DFT results

With DD-PBE0 on HSE06 geometries, we obtain for Os on Zr's site in monoclinic ZrO2 (P21/c) (charge +2, spin 1, about C1 symmetry, nucleus: O with 1 Os at 1.93 Å and 2 Zr at 2.19 to 2.21 Å, 1.93 Å from the atom with the most spin) an isotropic ¹⁷O hyperfine coupling a of -5.76 MHz, an axial ¹⁷O hyperfine coupling b (A∥ = a + 2b) of -10.5 MHz, a quadrupole coupling eQVzz/h of ¹⁷O of -6.03 MHz and a net spin on the atom (in its Voronoi cell) of 0.182 electrons.

Calculations on a Tc dopant on an Al site (TcAl) in aluminum nitride (net spin 5 μB at charge -1 and 4 μB at charge -2) with DD-r2SCAN + one-dimensional multiphonon theory with HSE06 coupling (remark: such values missed their lab check badly, and real capture can be far faster) yield a direct multiphonon capture cross-section at 300 K (electron capture at charge -1) of 5.2e-17 cm².

With optB86b-vdW on r2SCAN geometries, we obtain for Ag solute in tungsten (Pm-3n) (remark: the same calculation in r2SCAN missed its lab check) an equilibrium activation energy of diffusion as an interstitial, from its most stable site of 7.54 eV.

With r2SCAN on HSE06 geometries, we obtain for the Cd-H pair (Cd_Ga–H_i) in gallium phosphide (charge -1, spin 1/2, about C3v symmetry, nucleus: Ga with 4 P at 2.35 to 2.37 Å and 1 H at 2.57 Å, 2.57 Å from the atom with the most spin, mean of 3 alike) (remark: this charge is never the stable one; the isotropic part lacks core polarization; in a test radical the isotropic part was over 25% off the all-electron value) an isotropic ⁶⁹Ga hyperfine coupling a of 465 MHz and an axial ⁶⁹Ga hyperfine coupling b (A∥ = a + 2b) of 9.81 MHz.